First-principles data

Within MACE-MPA-0+D3(BJ) (machine-learned potential), Na2ZnSiO4 [C2221] is found to have a softest optical mode frequency at q = 0 (negative if unstable) of 37.64 cm⁻¹. Within PET-MAD-S 1.6+D3(BJ) (machine-learned potential), Ba₂Zr₂N₃F₃ [P4̄m2, tetragonal] is found to have a softest optical mode frequency at q = 0 (negative if unstable) of 15.53 cm⁻¹. Within PBEsol, TaWC₂ [P4/mmm, tetragonal] (+1.2% (001) biaxial strain) is found to have a softest optical mode frequency at q = 0 (negative if unstable) of 111.6 cm⁻¹. Within EAM (force field), L11 NiCu [R3̄m, rhombohedral] (at 3 gigapascals) is found to have a softest optical mode frequency at q = 0 (negative if unstable) of 124.3 cm⁻¹. Mg2CdZnO4 [P4/mmm] (+3% biaxial strain in the (001) plane, other dimensions held) was studied in SevenNet-l3i5 (machine-learned potential), where its softest optical mode frequency at q = 0 (negative if unstable) equals -61.08 cm⁻¹. Within MACE-MPA-0 (machine-learned potential), Mg₃Sb₂P₄ [P4̄3m, cubic] ((001) biaxial strain, ε∥ = +3.6%, ε⊥ = 0) is found to have a softest optical mode frequency at q = 0 (negative if unstable) of 89.18 cm⁻¹. Within SevenNet-l3i5 (machine-learned potential), In₃Te₂S [P3̄m1, trigonal] is found to have a softest optical mode frequency at q = 0 (negative if unstable) of 46.28 cm⁻¹. Within PBE+D4, Al₃P₂As [Imm2, orthorhombic] is found to have a softest optical mode frequency at q = 0 (negative if unstable) of 109.2 cm⁻¹.